Calculated properties

LiSrPO4 in P61 | diffusion Monte Carlo on cohesion (with LDA's fixed nodes) | cohesive energy E_coh from diffusion quantum Monte Carlo 5.47 eV atom⁻¹
BaNiO2 in Cmcm | r2SCAN+U | volumetric mass density 6.03 g/cm³ | decomposition energy (negative if stable) 22 meV atom⁻¹
perovskite SrBiO3, (010) face | r2SCAN | surface energy γ 0.7 J/m2
Ca3(BO3)P in P63/mmc | HSE06 | calculated bandgap 3.3 eV
Na2BSO4F3 in P-1, (100) surface | r2SCAN | surface energy γ 0.2 J/m2
AgSn2Te3 in Immm, (112) face | r2SCAN | work function Φ 4.7 eV
MgZr(BO3)2 in R-3 | HSE06 | calculated smallest valence-to-conduction band separation at the same k-point 6.17 eV
Zr2CN in R-3m | r2SCAN | formation enthalpy -1.5 eV atom⁻¹